Compound	Symmetry	Case	Theory	Remark	net magnetization [μB per atom]
Cl4 Np1(110) slab	#141	14.5 Å thick	r2SCAN meta-GGA	-	0.6
C1 Mn2 Zn1	-	thin film exposing the (112̄0) face, about 8 Å thick, orientation given in the ordered crystal's axes, with iron in place of the outermost manganese	r2SCAN meta-GGA	-	1.1
D019 Ni₃In(101̄0) slab	-	4.6 Å thick	HSE06 hybrid DFT	-	0.6
Cl4 Cr1 Rb2(100) slab	#139	5.0 Å thick	HSE06 hybrid DFT	-	0.6
Eu1 Rb1 S2	#166	-	PBEsol+SOC	-	1.5
ScHfSn	-	(100) film, about 8 Å thick ({110} on the underlying tetragonal axes), with Ti for the outermost Sc	r2SCAN meta-GGA	-	0.2
Co1 Ru4	-	thin film exposing the (0001) face, around 11 Å thick, {111} surface in the parent cubic setting, substitutional Ir on the outermost Ru sites	r2SCAN meta-GGA	-	0.5
Ba3HfTiMnO9	P3m1	-	PBEsol+SOC	-	0.2
Fe1 Ga3 Mg2(101̄0) slab	#194	4.5 Å thick	r2SCAN meta-GGA	-	0.5
double perovskite La₂NiPtO₆(010) slab	-	8.5 Å thick	r²SCAN+rVV10	-	0.3
double perovskite Y₂CoMnO₆(010) slab	-	11.1 Å thick	r2SCAN meta-GGA	-	0.6
Au1 Ti1	-	thin film exposing the (100) face, around 14 angstroms thick, outermost gold swapped out for copper	vdW-DF	-	0.4
Co3 Ru1(101̄0) slab	#164	11.1 Å thick	mBEEF	-	1.4
Li2RuBr6	R-3	-	r²SCAN+rVV10	-	0.2
Co3 Fe1 Y2(101̄0) slab	#194	13.2 Å thick	DFT (PBEsol)	-	0.8
Co2 Fe3 Rh1	#123	-	DFT (PBEsol)	-	2.2
Br2 Cl4 K2 Mn1(101) slab	#139	17.0 Å thick	HSE06 hybrid DFT	-	0.3
Ni3 Pd1 Pt2(112̄0) slab	#156	8.0 Å thick	HSE06 hybrid DFT	-	0.7
Fe2 Mn1 Ni1(100) slab	#139	5.2 Å thick	HISS	-	2.8
Ga2 Ti3	#12	-	DFT (PBEsol)	-	0.1
Li2 Nb1 Se4 V1(112̄0) slab	#187	8.6 Å thick	HSE12s	doubtful	0.1
Fe1 Pd5(010) slab	#65	11.4 Å thick	HSE06 hybrid DFT	-	0.9
Ir3Co	Imm2	(100) surface, 8.1 Å film	HSE06 hybrid DFT	-	0.9
Fe2Co3Ni2	-	(100) film, about 8 Å thick (on the ordered crystal's own axes), with Cu for the outermost Fe	HSE06 hybrid DFT	-	1.5
In1 Ni8(110) slab	#139	10.7 Å thick	DFT (PBEsol)	-	0.4
VPtSSe3	Cm	-	r²SCAN+D3(BJ)	-	0.2
Fe(111) slab	#225	11.8 Å thick	rMS-RPBEl	doubtful	2.8
Cu2 Fe1 In4	#69	-	r2SCAN meta-GGA	-	0.3
U2RhC2	I4/mmm	(001) surface, 18.5 Å film	mBEEF	-	0.5
NiCo3	Pm-3m	-	OFR2	-	1.4
SmCrO4	I41/amd	-	PBEsol+SOC	-	1.0
Fe2 Ge1	-	thin film exposing the (110) face, ~11 Å thick	HISS	-	1.9